PbBeSiO₄ [P1] | DFT (PBE) | volume 13.2 Å³ per atom
NiMn(CO₃)₂ [R3̄] | r²SCAN+U | volume 9.7 Å³ per atom
CaMgSe₂ [P3m1] | hybrid DFT (HSE06) | volume 27.0 Å³ per atom
YOs₄B₄ [P4₂/n], NM calculation | DFT (PBE) | volume 12.7 Å³ per atom